Calculated properties

a constant relaxation time in r²SCAN with spin-orbit coupling gives ZnS in P6$_2$22, no. 180 (temperature: 600, doping: 20) a CRTA Seebeck coefficient α at an n-type carrier density of 10²⁰ cm⁻³ and 600 K of -73 μV/K and a Seebeck coefficient at 600 K and a hole concentration of 10²⁰ cm⁻³ in the constant relaxation time approximation of 210 μV/K.